{"formula": "In2Ti2O7", "sg": "C2/m, no. 12", "case": "-3% (001) biaxial strain", "xc": "DFT (r2SCAN)", "remark": "without LO-TO splitting", "top zone-centre optical mode [1/cm]": 920}
{"formula": "Nb2PdSi2", "sg": "Immm", "case": "+1.5% uniaxial strain along [100]", "xc": "hybrid DFT (HSE06)", "remark": "without LO-TO splitting", "top zone-centre optical mode [1/cm]": 491}
{"formula": "Mn2CoGa", "sg": "F-43m, no. 216", "xc": "DFT (r2SCAN)", "remark": "without LO-TO splitting", "top zone-centre optical mode [1/cm]": 284}
{"formula": "CsVS2", "sg": "C2/c, no. 15", "xc": "DFT-PBEsol", "remark": "without LO-TO splitting", "top zone-centre optical mode [1/cm]": 469}
{"formula": "CaBeF4", "sg": "I41/a", "case": "+3.6% shear strain between [110] and [001]", "xc": "DFT-PBEsol", "remark": "without LO-TO splitting", "top zone-centre optical mode [1/cm]": 771}
{"formula": "LaFBr2", "sg": "P6_3/mmc, no. 194", "case": "uniaxial strain ∥ [11-20]: +0.75%", "xc": "PET-MAD-S 1.6+D3(BJ) (machine-learned potential)", "remark": "without LO-TO splitting", "top zone-centre optical mode [1/cm]": 302}
{"formula": "Ca3Sb2S4Te2", "sg": "R-3m, no. 166", "case": "+1.5% (0001) biaxial strain", "xc": "r2SCAN+D3(BJ)", "remark": "without LO-TO splitting", "top zone-centre optical mode [1/cm]": 309}
{"formula": "BAlPSb", "sg": "R3m, no. 160", "xc": "PET-MAD-S 1.6 (machine-learned potential)", "remark": "without LO-TO splitting", "top zone-centre optical mode [1/cm]": 660}
{"formula": "Hf2VN3", "sg": "Immm, no. 71", "xc": "DFT-PBEsol", "remark": "without LO-TO splitting", "top zone-centre optical mode [1/cm]": 576}
{"formula": "ordered Cs0.5Rb0.5VN2", "sg": "F-43m, no. 216", "case": "uniaxial [110] strain of +2%, laterally clamped", "xc": "hybrid DFT (HSE06)", "remark": "without LO-TO splitting", "top zone-centre optical mode [1/cm]": 1063}
{"formula": "NaYIn2Cl6", "sg": "R3", "xc": "DFT (r2SCAN)", "remark": "without LO-TO splitting", "top zone-centre optical mode [1/cm]": 275}
{"formula": "MnFe2", "sg": "Cmcm, no. 63", "case": "+2.4% (100) biaxial strain", "xc": "PET-OMat-S (machine-learned potential)", "remark": "without LO-TO splitting", "top zone-centre optical mode [1/cm]": 250}